According to r2SCAN, Mg2GeO4 (Imma) has a total magnetic moment per atom of 0.00 Bohr magnetons per atom. At the r²SCAN, against HSE06's band edges level, Cu_i in magnesium silicide Mg2Si (Fm-3m) shows a depth of the donor charge transition level from the CBM of 0.18 eV and a depth of the deepest CTL from the closest band edge of 0.18 eV.